Simulation summary

r²SCAN+U run on Fe2F5 (iron fluoride) [P-1] finished: G = 23 GPa, Young's modulus E = 60 GPa
r²SCAN+U run on BeMnO2 (beryllium manganese oxide) [P3121] finished: G = 77 GPa, Young's modulus E = 200 GPa
r2SCAN meta-GGA run on V4AlC4 (vanadium aluminum carbide) [I4/m] finished: G = 152 GPa, Young's modulus E = 375 GPa
r2SCAN meta-GGA run on ThZr3Ir4 [Pmm2] finished: G = 41.7 GPa, Young's modulus E = 116 GPa